cubic Sc (Fm-3m, #225) by DFT (r2SCAN) → ε2^inter(3 eV) 8.9, ε2^inter(5 eV) 2.2
monoclinic Cs1 Li3 Np2 S6 (C2/m, #12) by r2SCAN+rVV10 → minimum lithium–sulfur bond distance d_min 2.38 Å, minimum neptunium–sulfur bond distance d_min 2.54 Å, minimum cesium–sulfur bond distance d_min 3.52 Å
orthorhombic Al3 Hf2 Ir2 Ni1 Zr1 (Amm2, #38) by DFT (r2SCAN) → reflectance trough wavelength 600 nm, dip reflectance 50 %
tetragonal Cd2 Ge2 Sr1 (I4/mmm, #139) by DFT (r2SCAN) → L* 77, CIELAB a* (+ red, − green) -1, CIELAB b* -1, chroma C* 1
hexagonal As3 Ga3 Y10 (P-62m, #189) by DFT (r2SCAN) → Vzz(Ga) 5.83 ×10²¹ V/m², Ga-site field-gradient asymmetry parameter 0.03, size of the Ga NMR quadrupolar coupling CQ 24.1 MHz, highest nuclear quadrupole resonance frequency of gallium 12.1 MHz, Vzz(As) 6.09 ×10²¹ V/m², As-site field-gradient asymmetry parameter 0.47
tetragonal B2 Fe1 Rh5 Ti2 (P4/mbm, #127) by DFT (r2SCAN) → ρ × λ (worst axis) 57.3 ×10⁻¹⁶ Ω m², spin polarization P of the electric current -26 %
rhombohedral Cu2 Ni1 Sr1 (R-3m, #166) by DFT (r2SCAN) → ε2^inter(3 eV) 6.7, ε2^inter(5 eV) 3.4
tetragonal In2 P1 Sb1 (I-42d, #122) by r2SCAN+rVV10 → single-crystal elastic constant C11 81.3 GPa, single-crystal elastic constant C12 44.5 GPa, single-crystal elastic constant C13 45.1 GPa, single-crystal elastic constant C33 79.9 GPa, single-crystal elastic constant C44 37.2 GPa, single-crystal elastic constant C66 35.9 GPa